{"formula": "16-formula-unit rock-salt MgO supercell with 1 Zr_Mg and 2 Li_Mg", "case": "lowest-energy arrangement identified, zero stress, space group Cm (No. 8)", "xc": "r²SCAN+rVV10", "remark": "not checked against measurements", "average Mg bond length [angstrom]": 2.096, "min. Mg bond length [angstrom]": 2.008, "effective coordination number of Mg": 5.9, "largest magnesium shift from the ideal position [angstrom]": 0.12, "average Li bond length [angstrom]": 2.151, "min. Li bond length [angstrom]": 2.033}